Crystal  Space group  Method  Cell volume per atom [A^3/atom]
Nb2HfSi2C5  R3m, rhombohedral  HSE06  12.9